Compound & Symmetry & Functional & Result \\
\hline
TlBiMnF$_6$ & P$\bar{3}$1c & r2SCAN+U & calculated E$_g$ (direct) 3.83 eV; calculated band gap with SOC 3.01 eV \\
RbHgAsCl$_6$ & P312 & HSE & calculated E$_g$ (direct) 4.03 eV; calculated band gap with SOC 3.78 eV; calculated lowest direct bandgap including spin-orbit interaction 4.03 eV \\
RbMgNpTe$_3$ & Cmcm & HSE & calculated E$_g$ (direct) 1.86 eV \\
RbPb2F5 & Immm & HSE & calculated E$_g$ (direct) 5.35 eV; calculated band gap with SOC 4.85 eV; calculated lowest direct bandgap including spin-orbit interaction 4.98 eV \\
LuGaO$_3$ & P6$_3$cm & GW (G0W0 from r2SCAN) & calculated E$_g$ (direct) 5.25 eV; renormalisation factor Z at the valence-band maximum 0.78; quasiparticle weight at the conduction band minimum 0.84; calculated band gap with SOC 5.02 eV; calculated lowest direct bandgap including spin-orbit interaction 5.02 eV \\
Ta$_2$O$_2$(SO$_4$)$_3$ & Pna2$_1$ & HSE & calculated E$_g$ (direct) 5.60 eV; calculated band gap with SOC 5.57 eV; calculated lowest direct bandgap including spin-orbit interaction 5.59 eV \\
ordered GeSe$_{0.25}$S$_{0.75}$ & Pm & GW (G0W0 from r2SCAN) & calculated E$_g$ (direct) 1.33 eV; renormalisation factor Z at the valence-band maximum 0.76; quasiparticle weight at the conduction band minimum 0.77; calculated band gap with SOC 1.26 eV; calculated lowest direct bandgap including spin-orbit interaction 1.31 eV \\
Cs$_2$RhBr$_2$F$_4$ & I4/mmm & r2SCAN+rVV10 & calculated E$_g$ (direct) 0.35 eV \\